{"compound": "bare WC(0001), ending in W", "system": "reaction H2 → H* + H*, in-plane cell area 0.88 nm²", "method": "r2SCAN+rVV10", "H-H distance at the transition state, for a bond that the reaction breaks [Å]": 1.17, "lower limit of the transition-state imaginary frequency [cm^-1]": 940, "ZPE(TS) − ZPE(separated reactants) [eV]": 0.02}
{"compound": "α-cristobalite SiO2(101) surface with a coverage of 4.9 Cl/nm²", "system": "etch step (*O)3SiCl + HF(g) + NH3(g) → (*O)3SiF + HCl(g) + NH3(g) (HF replacing Cl, with NH3 as the proton's relay), A_cell = 1.63 nm²", "method": "HSE06-D3(BJ)//r2SCAN+rVV10", "remark": "r2SCAN+rVV10 missed its lab check on barriers", "ΔE‡ relative to the adsorbed reactants [eV]": 0.30, "ΔE_TS vs. isolated reactants [eV]": -0.62, "overall barrier height (greatest energy of any state above any preceding one, desorption steps included) [eV]": 0.79}
{"compound": "bare α-Al2O3(0001)", "system": "ordered monolayer of the amine C10H6F17N (R-NH2 → RNH2*, R = 1H,1H,2H,2H-perfluorodecyl), 2.56 molecules per nm², 1 per cell", "method": "r2SCAN+rVV10 on rev-vdW-DF2 geometries", "remark": "this kind of calculation missed its lab check; such changes were mostly too negative", "coating-induced work function change Δφ from the vacuum level shift under flat-band conditions [eV]": -2.03}
{"compound": "W(110) with a terrace F coverage of 8.0 nm⁻²", "system": "etch step *WF5 + *F → WF6(g) (the W is an adatom, and takes F from the terrace), 1.13 nm² slab cell", "method": "r2SCAN+rVV10", "W-F separation at the saddle point (bond formed in the reaction) [Å]": 2.03, "W–F distance at the saddle point, shorter of two bonds broken by the reaction [Å]": 2.67, "W–F distance at the saddle point, longer of two bonds broken by the reaction [Å]": 3.99, "lower bound on the magnitude of the transition-state imaginary frequency [cm^-1]": 84}
{"compound": "cubic niobium carbide (NbC)", "space_group": "Fm-3m", "system": "shear displacement of 1/2[1-10] across the (110) slip plane", "method": "PBEsol on r2SCAN geometries", "remark": "not checked against measurements", "unstable stacking fault energy γ_usf with relaxation only normal to the slip plane [mJ/m²]": 1708}
{"compound": "R-stacked bilayer of trigonal prismatic WSe2 with the top-layer anions directly above the bottom-layer metal atoms", "system": "compressive normal stress of 0.5 GPa across the layers, letters run bottom to top, capital letters denote anions", "method": "DFT-LDA", "remark": "not checked against measurements", "E_VBM − E_vac (top side) [eV]": -5.206, "CBM energy referenced to the top-surface vacuum level [eV]": -3.960}
{"compound": "amorphous AlOF", "system": "reaction Al* + 3 F* + HCl(g) → Al vacancy + AlF2Cl(g) + HF(g) at a top Al atom (originally bonded to 4 F and 2 O), in a rebuilt form of the surface, 1.39 nm² cell", "method": "HSE06-D3(BJ)//r2SCAN+rVV10", "remark": "r2SCAN+rVV10 missed its lab check on which materials etch; one site of one small amorphous model", "net reaction energy per atom removed [eV]": 5.43}
{"compound": "hydroxylated monoclinic ZrO2(-111), with 4.5 bridging OH per nm²", "system": "band of the skeletal bend at Zr bonded to Cl and six O (mixed with the Hf-O stretch of O bonded to Hf and two Zr; bend of OH bonded to Hf and Zr; one mode per cell) at the reacting site after the step O-H* + HfCl4 → O-HfCl3* + HCl, 1.3 nm² cell", "method": "r2SCAN+rVV10", "remark": "such values missed their lab check in r2SCAN+rVV10; the product may have lower forms", "harmonic frequency [cm^-1]": 652, "harmonic frequency of the deuterated isotopologue (D replacing H) [cm^-1]": 660}
{"compound": "diamond (carbon)", "system": "silver on a lattice site, charge-neutral, N↑ − N↓ = 3", "method": "DFT (r2SCAN)", "silver–carbon distance for the 4 closest carbon neighbors [Å]": 1.90, "longitudinal force constant Φ_L(Ag–C) for the 4 C atoms nearest to Ag [eV/Å²]": 23.2}
{"compound": "Zn in hcp Ru at the symmetric tilt grain boundary with boundary plane (11-24) and rotation axis [1-100]", "system": "one segregated atom for every 0.65 nm² of boundary", "method": "RPBE", "remark": "only its sign in r2SCAN was checked against measurements", "effect of solute on work of separation, per solute atom, Rice-Wang (positive = cohesion-enhancing, negative = embrittling), ground-state solute site on either fracture surface [eV]": -1.16}
{"compound": "ZB gallium arsenide", "system": "defect pair of a substitutional oxygen impurity at the arsenic site and a gallium monovacancy, charge 0, spin 1, about Cs symmetry, nucleus: As with 4 Ga at 2.45 to 2.47 Å, 4.09 Å from the atom with the most spin, mean of 2 alike", "method": "DD-PBE0 on HSE06 geometries", "remark": "the isotropic part lacks core polarization", "Fermi contact hyperfine constant of ⁷⁵As [MHz]": 5.49, "⁷⁵As anisotropic hyperfine constant b (A∥ = a + 2b) [MHz]": 7.50}
{"compound": "excess oxygen atom in a-W36Si14N50", "system": "in one cell, at the most stable site, with nearby atoms Si 1.63, W 2.02, W 2.21 Å away", "method": "DFT (r2SCAN)", "remark": "a learned potential made the glass", "Bader charge Q_B of oxygen [e]": -1.46, "O partial volume (approx.) [Å3]": 5.3, "Δr_max over all host atoms (found for Si) [Å]": 0.37}
{"compound": "gas-phase ion-pair formation e⁻ + Te(OH)(OMe) → Te(OH)⁻ + OCH3⁺ (rearranged) + e⁻", "method": "r2SCAN-D4//ωB97X-D3(BJ)", "remark": "not checked against measurements", "thermochemical threshold at 0 K [eV]": 7.89}
{"compound": "B + I system (two neutral atoms in free space)", "system": "lowest electronic state found, relative to the separated-atom limit", "method": "scalar-relativistic Hartree-Fock", "remark": "not checked against measurements", "interatomic potential energy U(r) at r = 1.1 Å [eV]": 41.86, "interatomic potential energy U(r) at r = 1.2 Å [eV]": 27.15, "interatomic potential energy U(r) at r = 1.3 Å [eV]": 16.94, "interatomic potential energy U(r) at r = 1.4 Å [eV]": 9.984, "interatomic potential energy U(r) at r = 1.5 Å [eV]": 5.329, "interatomic potential energy U(r) at r = 1.6 Å [eV]": 2.268}
{"compound": "ferroelectric o-phase (Pca21) Hf0.5Zr0.5O2 (001) layer between two grounded Mo (110) contacts", "system": "8 cation planes thick, ordered alloy, bcc Mo strained to fit the film, abrupt single-domain model, polarization counted from cubic fluorite, with 1/2 O added for each outermost cation at its top interface, polarized away from the top interface, planes counted from the interface that the polarization points away from", "method": "r2SCAN+rVV10", "remark": "not checked against measurements", "out-of-plane polar cation–anion displacement in cation layer 1 [Å]": 0.32, "out-of-plane polar cation–anion displacement in cation layer 2 [Å]": 0.28, "out-of-plane polar cation–anion displacement in cation layer 3 [Å]": 0.29, "out-of-plane polar cation–anion displacement in cation layer 4 [Å]": 0.29, "out-of-plane polar cation–anion displacement in cation layer 5 [Å]": 0.30, "out-of-plane polar cation–anion displacement in cation layer 6 [Å]": 0.30}
{"compound": "monoclinic Y5S7", "space_group": "C2/m", "system": "r²SCAN geometry, b < c < a setting", "method": "HSE06 + Boltzmann transport with a constant mean free path", "remark": "not checked against measurements", "transverse Lorentz-force magnetoresistance Δρ/ρ (mean over three axes, B × MFP = 100 T nm) [%]": 0.85, "transverse Lorentz-force magnetoresistance Δρ/ρ (mean over three axes, B × MFP = 1000 T nm) [%]": 45, "longitudinal orbital MR (three-axis average, field × mean free path = 100 T nm) [%]": 0.18, "longitudinal orbital MR (three-axis average, field × mean free path = 1000 T nm) [%]": 7.1}
{"compound": "amorphous In-Zn oxide (In:Zn = 5:1)", "system": "O atom (bonded to 4 In; 3.04 Å from the defect) at an O vacancy holding one H (charge +1; as H on metal; the missing O was bonded to 3 In; nearest metals In at 2.1 Å, In at 2.3 Å, In at 2.5 Å, In at 3.1 Å and In at 3.2 Å)", "method": "DFT (r2SCAN)", "remark": "not checked against measurements; a learned potential made the glass; without the cell's charged background, about 0.2 eV higher per unit of positive charge; with the core hole its sign may differ", "initial-state ΔBE(O 1s) vs. the O mean in the defect-free film [eV]": 0.42, "ΔE_B(O 1s, initial state) with respect to the same site in the defect-free cell [eV]": 0.02}
{"compound": "3C-silicon carbide", "system": "substitutional lithium impurity at the carbon site", "method": "DD-RSH-CAM", "remark": "a further charge may be stable", "highest stable charge q [e]": 3}
{"compound": "polar orthorhombic (space group No. 29, Pca2_1) HfO2 containing W on 6.25% of cation sites and compensating cation-site vacancies on 3.12% of cation sites", "system": "fully relaxed, one Hf29W2O64 SQS, uniform shift-across (SA) switching path through Pbcm, O passing through the cation planes", "method": "r2SCAN+rVV10", "remark": "not checked against measurements", "polarization reversal barrier [meV per formula unit]": 155.9, "energy of the switched state referenced to the as-built state, dopants staying on the same sites [meV per formula unit]": 2.9, "½ΔP on switching, c-axis component [μC cm⁻²]": 68.4}
{"compound": "amorphous Ga2O3 (a-Ga2O3)", "system": "O atom (bonded to 3 Ga at 1.86 to 1.94 Å) (the lower in coupling of 2 such), pristine, quenched model 4", "method": "r2SCAN with semicore states", "remark": "such values missed their lab check; a learned potential made the glass", "electric quadrupole coupling constant C_Q of the O-17 nucleus [MHz]": 5.88}
{"compound": "bare Cu(111)", "system": "reaction [C2H3O2]* + MoO2Cl2 → Cl* + [C2H3O2]MoO2Cl* at a full inhibitor layer of acetic acid (bound by AcOH → C2H3O2* + ½ H2; 6.7 per nm²), 1.48 nm² cell", "method": "optB88-vdW//r2SCAN+rVV10", "remark": "not checked against measurements", "reaction energy from the separated reactants to the adsorbed products [eV]": -0.52}
{"compound": "oxygen-doped wurtzite AlN (6.25% of the anion sites) with 2.08% compensating cation vacancies", "system": "(0001) film at -3% biaxial strain, Al47N45O3 cell, single domain", "method": "DFT-LDA", "remark": "not checked against measurements", "elastic modulus C11 [GPa]": 430, "elastic modulus C12 [GPa]": 181, "elastic modulus C13 [GPa]": 114, "elastic modulus C33 [GPa]": 439, "elastic modulus C44 [GPa]": 97}
{"compound": "the gas-phase ligand exchange Nb((CH3)3CN)(N(CH3)2)3 + Al(CH3)3 → Nb((CH3)3CN)(N(CH3)2)2(CH3) + Al(N(CH3)2)(CH3)2", "method": "collision-limit rate theory on PW6B95-D3(BJ)//ωB97X-D3(BJ)", "remark": "not checked against measurements; no saddle was found, and the real rate may be far lower; the pair may be trapped as a complex", "decadic logarithm of an upper limit on the reaction rate constant in cm³ per molecule per second at 100 °C in the high-pressure limit": -9.7, "decadic logarithm of an upper limit on the reaction rate constant in cm³ per molecule per second at 200 °C in the high-pressure limit": -9.6, "decadic logarithm of an upper limit on the reaction rate constant in cm³ per molecule per second at 300 °C in the high-pressure limit": -9.5, "decadic logarithm of an upper limit on the reaction rate constant in cm³ per molecule per second at 400 °C in the high-pressure limit": -9.5}
{"compound": "trigonal Ni2Al3", "space_group": "P-3m1", "system": "substitutional carbon impurity at the aluminum site, 1a sublattice of Al", "method": "RPBE + defect scattering theory", "remark": "not checked against measurements", "direction-averaged residual resistivity per atomic percent in the dilute limit [μΩ cm per at.%]": 10.9}
{"compound": "the reaction Co(iPr-amd)2* → Co(iPr-amd)* + iPr-amd* on Al/Co-terminated CoAl(110)", "system": "iPr-amd: N,N'-diisopropylacetamidinate", "method": "rev-vdW-DF2", "remark": "the saddle has no imaginary mode on a rigid slab; the program warned about an electronic state; DFT didn't follow the whole path", "d_TS(Co-N), breaking bond [Å]": 2.64, "net QTAIM charge on the adsorbate in the transition state [e]": -1.99, "ΔZPE‡ (forward) [eV]": 0.00}
{"compound": "dissociation of adsorbed Rh(CH3NC(CH3)NCH2) into adsorbed Rh and adsorbed CH3NC(CH3)NCH2 on Al/Rh-terminated RhAl(110)", "method": "optB88-vdW//rev-vdW-DF2", "remark": "the same calculation in rev-vdW-DF2 missed its lab check; an earlier saddle may be higher", "forward barrier E_a,fwd, referenced to the adsorbed reactant [eV]": 0.33}
{"compound": "electron-attachment-induced cleavage of vapor-phase MoHF3 into neutral MoHF2 and the atomic fluorine anion", "method": "PBE0-D3(BJ)//ωB97X-D3(BJ)", "remark": "not checked against measurements", "thermochemical threshold at 0 K [eV]": 1.88}
{"compound": "an isolated pair of neutral Co and Lu atoms", "system": "lowest electronic state found, the interaction energy over the bare nuclei's repulsion", "method": "scalar-relativistic r2SCAN", "remark": "not checked against measurements", "V(r)/[Z₁Z₂e²/(4πε₀r)] at a separation of 0.7 Å": 0.0169, "V(r)/[Z₁Z₂e²/(4πε₀r)] at a separation of 0.8 Å": 0.0106, "V(r)/[Z₁Z₂e²/(4πε₀r)] at a separation of 0.9 Å": 0.00674}
{"compound": "gaseous NH2Cl⁻", "system": "doublet, in loosely held pieces, anion of: chloroamine", "method": "ωB97X-D3(BJ)", "harmonic wavenumber of normal mode 1 of 6 in order of increasing frequency [cm^-1]": 164, "harmonic wavenumber of normal mode 2 of 6 in order of increasing frequency [cm^-1]": 263, "harmonic wavenumber of normal mode 3 of 6 in order of increasing frequency [cm^-1]": 468, "harmonic wavenumber of normal mode 4 of 6 in order of increasing frequency [cm^-1]": 1577, "harmonic wavenumber of normal mode 5 of 6 in order of increasing frequency [cm^-1]": 3248, "harmonic wavenumber of normal mode 6 of 6 in order of increasing frequency [cm^-1]": 3438}
{"compound": "reaction of SiCl4 with CH3OH to form SiCl3OCH3 and HCl in the gas phase", "method": "ωB97X-D3(BJ)", "activation entropy ΔS‡ at 298 K and 1 bar for the singlet pathway from isolated reactants [J/(mol K)]": -152.5, "ΔZPE‡ (singlet, relative to separated reactants) [kJ mol⁻¹]": -1.7}
{"compound": "Ta", "space_group": "Im-3m", "system": "jump of one solute Sb atom into a neighboring Ta vacancy, 2.86 Å jump with fractional vector 0.5, 0.5, 0.5", "method": "RPBE", "remark": "not checked against measurements", "activation barrier for the jump [eV]": 0.54}
{"compound": "Rh adatom on suspended single-layer 1H-MoS2 with a single Re_Mo substitution", "method": "r2SCAN+rVV10", "remark": "not checked against measurements", "penetration barrier through the sheet from the landing site [eV]": 4.22}